{"compound": "MgCo2O4(110)", "space_group": "P4_122, no. 91", "method": "r2SCAN", "surface energy γ [J m⁻²]": 1.49}
{"compound": "LiMgGa", "space_group": "Pnma", "system": "(100) surface", "method": "r2SCAN", "surface energy γ [J m⁻²]": 0.74}